Task: estimate the DFT-PBEsol result for monoclinic Nb₂Ti₂CN₃ (space group P2/m) (lattice fixed to that of Nb₂Mo₂CN₃).
Answer: average DOS within approximately ±0.2 eV of the Fermi level 0.481 states/eV per atom

Task: estimate the MS-B86bl result for CoPd3Si8 (space group Pm-3m).
Answer: volume 15.0 Å^3/atom

Task: estimate the DFT-PBEsol result for tetragonal Y₂ZnNiB₂N₂ (space group P-4m2).
Answer: ρ(300 K) 19.6 uOhm cm

Task: estimate the SevenNet-0 (machine-learned potential) result for rhombohedral ScZn₂BiO₆ (space group R3).
Answer: bulk modulus B_0 147 GPa

Task: estimate the DFT-HSE06 result for rhombohedral Cd₂Hg₂ZnS₅ (space group R3m) (+1.5% isotropic strain within the (0001) plane).
Answer: relative change in the (0001) interplanar spacing -1.198 %

Q: What does PBEsol+DMFT give for D022 VPd3 (space group I4/mmm) (+2% biaxial strain in the (001) plane, other dimensions held)?
A: The maximum PM-phase persistent d-shell moment is 1.329 μB, the largest instantaneous d-electron local moment is 2.323 μB and the quasiparticle mass renormalisation is 2.041.

Q: What does PET-OMat-S (machine-learned potential) give for cubic AgNi (space group Pm-3m)?
A: The isotropic shear modulus μ (Hill approximation) is 29.44 GPa, the E_VRH is 82.21 GPa, the C11 is 134.6 GPa, the C12 is 130.6 GPa, the C44 is 88.73 GPa and the Poisson's ratio from the Hill-averaged bulk and shear moduli is 0.396.

Q: What does DFT-PBEsol give for LaScO3 (space group Imma)?
A: The ΔH_f is -3.59 eV per atom.

Task: estimate the DFT (LDA) result for rhombohedral Mg₂CdZnO₄ (space group R-3m) (remark: doubtful).
Answer: direction-averaged hole mass m_h (harmonic mean) 1.057 mₑ

Q: What does DFT-PBEsol give for monoclinic RbNaMgO₂ (space group C2/c) (+1.5% isotropic strain within the (001) plane)?
A: The strain energy is 2.059 meV per atom and the mean in-plane stress σ_∥ (positive = tensile) is 1.358 GPa.

Task: estimate the DFT-PBEsol result for tetragonal GaAl₂P₃ (space group I-4m2) (+2% isotropic strain within the (001) plane) (remark: without LO-TO splitting).
Answer: highest optical phonon frequency at Γ 432 cm-1

Task: estimate the DFT-HSE06 result for monoclinic TaWRu₄Ag₂ (space group C2/m).
Answer: ΔH_f 0.25 eV per atom

Task: estimate the DFT-HSE06 result for orthorhombic LiGaSi₂O₆ (space group C222).
Answer: theoretical minimum direct band gap 6.654 eV

Task: estimate the DFT-r2SCAN result for monoclinic BiSb₃O₈ (space group C2) (+3% isotropic strain within the (001) plane).
Answer: ε(0) 22.3

Q: What does r²SCAN+D3(BJ) give for rhombohedral Nb₂W₂O₁₁ (space group R-3m) (remark: doubtful)?
A: The direction-averaged hole mass m_h (harmonic mean) is 2.444 mₑ.

Q: What does DFT-HSE06 give for triclinic CuAgCdGeS₃Se (space group P1)?
A: The volume is 22.4 Å^3/atom.